4H-SiC (#186), B-vacancy pair (BSi–VSi), hh configuration (hexagonal Si site + hexagonal Si site), total magnetic moment 2 μB for q = -1 and 3 μB for q = -2, metastable configuration for q = -1 | r2SCAN meta-GGA (remark: may be a broken-symmetry spin state; the spin is unsure; the pair isn't bound at some charges) | mass-weighted displacement ΔQ between the charge states (-1/-2) 0.57 amu^½ Å | largest displacement of an atom between the charge states (-1/-2) 0.06 Å
monoclinic HfO2 (P21/c), Pd on Hf's site, net spin 1 μB at charge -1 and 0 μB at charge -2, in a metastable form at charge -2 | r2SCAN meta-GGA (remark: a lower electronic state was found) | mass-weighted displacement ΔQ between the charge states (-1/-2) 2.41 amu^½ Å | largest displacement of an atom between the charge states (-1/-2) 0.24 Å
InGaZnO<sub>4</sub> (#10), S atom occupying an O lattice site (SO), cation-ordered model, O sublattice site surrounded by 2 Ga + 2 Zn at 2.03 Å on average, spin moment 0 μB at charge +2 and 1 μB at charge +1, higher-energy local minimum at charge +2 | HISS (remark: one charge is never the lowest (negative U)) | mass-weighted displacement ΔQ between the charge states (+2/+1) 8.44 amu^½ Å | largest displacement of an atom between the charge states (+2/+1) 0.74 Å
GaN, W in an interstitial position (W<sub>i</sub>), total spin moment of 0 μB in the +6 charge state and 1 μB in the +5 charge state, with a metastable structure in the +5 charge state | DD-r2SCAN (remark: the same atoms are lower as another defect; an unsure charge correction) | mass-weighted displacement ΔQ between the charge states (+6/+5) 2.56 amu^½ Å | largest displacement of an atom between the charge states (+6/+5) 0.14 Å